First-principles data

amorphous HfF4, ligand transfer F* + SOCl2 → Cl* + SOFCl, which hands Cl to a top Hf atom (originally bonded to 6 F), 1.39 nm² cell
functional: r2SCAN+rVV10
remark: one site of one small amorphous model
d_Cl-Hf (new bond, product): 2.31 Å